Calculated properties

Pnma Sr2Ge(001) on Fd-3m C(100) | r2SCAN+rVV10 | shortest nearest-neighbor distance across the interface: 2.05 Å
NbGe2(10-10)/ZnCN2(110) junction | r2SCAN+rVV10 (remark: this method failed a lab check: work of separation) | work of separation: 1.02 J/m2
TiRu(100)/BaZrN2(001) junction | r2SCAN+rVV10 | shortest nearest-neighbor distance across the interface: 2.00 Å | dipole-induced potential shift at the interface: 3.84 eV
Sn0.6Nb0.4O2.2 on top of single-layer WS2 | DFT-r2SCAN (remark: a learned potential made the glass; this method failed its lab check) | volumetric mass density of the gate dielectric: 4.943 g/cc | ε∞ of the gate dielectric: 3.848
cubic GeTe(110)/TlF(001) heterointerface | r2SCAN+rVV10 with HSE06 band edges | VBM of GeTe relative to TlF: 2.48 eV | CBM of GeTe relative to TlF: -0.74 eV
Sn(100)/InP(110) junction | r2SCAN+rVV10 | shortest nearest-neighbor distance across the interface: 2.64 Å | dipole-induced potential shift at the interface: -0.63 eV
WSe2/BiOI bilayer | HSE06 with r2SCAN's spin-orbit shift | theoretical bandgap of BiOI: 2.015 eV | theoretical bandgap of WSe2: 1.720 eV
SnS2/WTeS bilayer | r2SCAN+rVV10 with HSE06 band edges (remark: this method failed a lab check: barrier for holes) | VBM of WTeS relative to SnS2: 1.310 eV
FeCo(110) on a LaInO3(100) substrate | r2SCAN+rVV10 with HSE06 band edges (remark: this method failed a lab check: a barrier's change between two metals on one substrate) | n-type Schottky barrier height: 1.51 eV | p-type Schottky barrier height: 2.84 eV
Cmc21 Ge2ON2(110) on Cmce BaSiN2(010) | r2SCAN+rVV10 with HSE06 band edges | VBM of Ge2ON2 relative to BaSiN2: -3.44 eV | CBM of Ge2ON2 relative to BaSiN2: -3.12 eV
Si0.7Al0.3O1.35N0.34 on top of GaN | DFT-r2SCAN (remark: a learned potential made the glass) | volumetric mass density of the gate dielectric: 2.465 g/cc | ε∞ of the gate dielectric: 2.528
In0.8125Ga0.1875As0.875Sb0.125/Ga0.5Al0.5Sb heterojunction (substrate: GaSb(001)) | HSE06+SOC | CBM of Ga0.5Al0.5Sb relative to In0.8125Ga0.1875As0.875Sb0.125: 1.278 eV | VBM of In0.8125Ga0.1875As0.875Sb0.125 relative to Ga0.5Al0.5Sb: -0.235 eV | theoretical bandgap of In0.8125Ga0.1875As0.875Sb0.125: 0.141 eV | theoretical bandgap of Ga0.5Al0.5Sb: 1.184 eV
Fe2B(211)/As2Te3(201) junction | r2SCAN+rVV10 | shortest nearest-neighbor distance across the interface: 2.10 Å | dipole-induced potential shift at the interface: 0.23 eV
ScAg on ZnO(0001) | r2SCAN with HSE06 band edges (remark: this method failed its lab check) | n-type Schottky barrier height: 0.01 eV | p-type Schottky barrier height: 2.49 eV
Cu/BeTe(110) interface | DFT-r2SCAN | specific interface energy γi: 1.17 J/m2
P63/mmc PdTe(10-10) on P63/mmc PtSn(10-10) | r2SCAN+rVV10 | work of separation: 1.78 J/m2 | shortest nearest-neighbor distance across the interface: 2.76 Å | contact potential: 0.40 eV
InGaAs2(112) [zincblende (110)]/cubic CdSe(110) heterointerface, fit 2 | r2SCAN+rVV10 (remark: not checked against measurements) | VBM of InGaAs2 relative to CdSe: 0.77 eV | CBM of InGaAs2 relative to CdSe: 0.09 eV
largely disordered Ca/ZrO2 stack | DFT-r2SCAN (remark: a learned potential made the glass) | vacuum work function of the electrode cleaved from the insulator: 2.975 eV | rigid work of separation: 3.791 J/m2
SiO2/Si(110) abrupt interface with Ga substituted for Si, 1.59×10¹⁴ atoms/cm² | DFT-r2SCAN (remark: energies inside the insulator are largely the cost of charging the slab; an idealized interface; this method failed its lab check) | energy difference, bulk interstitial in SiO2 minus principal interface site: 1.91 eV
InP(100)/MgGeAs2(001) heterointerface | r2SCAN+rVV10 (remark: not checked against measurements) | VBM of InP relative to MgGeAs2: -0.19 eV | CBM of InP relative to MgGeAs2: -0.35 eV
Ta2O5(110)/Na2S5(001) junction | r2SCAN+rVV10 | work of separation: 0.73 J/m2 | shortest nearest-neighbor distance across the interface: 2.31 Å | dipole-induced potential shift at the interface: 0.39 eV
ZnPtF6(11-20)/LiNbO3(11-20) heterointerface | r2SCAN+rVV10 with HSE06 band edges | VBM of ZnPtF6 relative to LiNbO3: -0.92 eV | CBM of ZnPtF6 relative to LiNbO3: -1.69 eV
InP/InP0.375As0.625 heterojunction (substrate: InP(001)) | HSE06+SOC | CBM of InP0.375As0.625 relative to InP: -0.294 eV | VBM of InP relative to InP0.375As0.625: -0.393 eV | theoretical bandgap of InP: 1.384 eV | theoretical bandgap of InP0.375As0.625: 0.697 eV
IrSi/AlGaN2(0001) interface | DFT-r2SCAN | specific interface energy γi: 1.56 J/m2
β-Ga1.75Al0.25O3/β-Ga1.75In0.25O3 heterojunction (substrate: β-Ga2O3(010)) | a dielectric-dependent hybrid+SOC (remark: this method failed a lab check: barrier for holes) | VBM of β-Ga1.75Al0.25O3 relative to β-Ga1.75In0.25O3: 0.065 eV
crystalline Os3Ta on amorphous HfO2 with 2 O/nm² between them | DFT-r2SCAN (remark: a learned potential made the glass) | vacuum work function of the electrode cleaved from the insulator: 5.122 eV | rigid work of separation: 2.681 J/m2
F-43m InSb(110) on P-31m CdAs2O6(10-11) | r2SCAN+rVV10 | work of separation: 0.82 J/m2 | shortest nearest-neighbor distance across the interface: 1.95 Å | dipole-induced potential shift at the interface: -1.08 eV
Cu-doped Pt at 500 K | DFT-r2SCAN | grain boundary segregation free energy: 0.078 eV | solute segregation energy at the strongest trapping site: -0.037 eV | volume increase per atom of solute in solid solution: -3.268 Å^3
single-layer antimonene supported on TaN(100) | r2SCAN+rVV10 with HSE06 band edges (remark: the sheet didn't stay whole; this method failed a lab check: a barrier's change between two contacts, against spectra) | n-type Schottky barrier height: 0.825 eV | p-type Schottky barrier height: 0.644 eV
Fe in place of Al or In at the interface of In0.5Al0.5As on InP(001), 1.43×10¹⁴ per cm² | DFT-HSE06 | E(In site, bulk InP) − E(main interface site): 0.03 eV | ΔE vs. main interface site (In site, 3rd atomic layer of InP): 0.00 eV | energy of the In-site substitutional defect in the first atomic layer on the InP side, relative to the primary interface site: 0.03 eV | E(Al site, bulk In0.5Al0.5As) − E(main interface site): 0.11 eV
Zn0.375Mg0.625S0.6875Se0.3125/ZnTe0.1875Se0.8125 heterojunction (substrate: GaAs(110)) | HSE06+SOC | CBM of ZnTe0.1875Se0.8125 relative to Zn0.375Mg0.625S0.6875Se0.3125: -0.188 eV | VBM of Zn0.375Mg0.625S0.6875Se0.3125 relative to ZnTe0.1875Se0.8125: -1.238 eV | theoretical bandgap of Zn0.375Mg0.625S0.6875Se0.3125: 3.446 eV | theoretical bandgap of ZnTe0.1875Se0.8125: 2.020 eV
Sr0.5Pb0.5Zr0.75Hf0.25O3/Ca0.5Ba0.5ZrO3 heterojunction (substrate: Ca0.5Ba0.5ZrO3(001)) | a dielectric-dependent hybrid+SOC | VBM of Sr0.5Pb0.5Zr0.75Hf0.25O3 relative to Ca0.5Ba0.5ZrO3: 1.293 eV | theoretical bandgap of Sr0.5Pb0.5Zr0.75Hf0.25O3: 4.320 eV | theoretical bandgap of Ca0.5Ba0.5ZrO3: 5.555 eV